First-principles data

* Mo3VSe7Te (No. 8), sheet, 2 layers: r²SCAN+D3(BJ)-ATM density of states within about 0.2 eV of the Fermi energy 0.447 states/eV per atom
* Sc4PdGa3 (P4/mmm), (110) surface, 11.7 Å film: GAM density of states within about 0.2 eV of the Fermi energy 0.758 states/eV per atom
* Nb4AlSiC2 (P-6m2): DFT-PBEsol density of states within about 0.2 eV of the Fermi energy 0.331 states/eV per atom, shear modulus (VRH average) 113.2 GPa, E_Hill 285.4 GPa, elastic modulus C11 311.6 GPa, elastic modulus C12 118.8 GPa, elastic modulus C13 155.2 GPa
* Ag2CuSbSe4 (No. 121), (100) surface plane, 8.6 Å film: DFT-PBEsol density of states within about 0.2 eV of the Fermi energy 0.561 states/eV per atom